Q: What does LDA give for HgSb₃ in Pm3̄m (on the lattice of HgBi3)?
A: The D(E) averaged from about 0.2 eV below to about 0.2 eV above EF is 0.768 states/eV per atom.

Task: estimate the PBE+D3(BJ) result for hcp Mg in P63/mmc.
Answer: D(E) averaged from about 0.2 eV below to about 0.2 eV above EF 0.391 states/eV per atom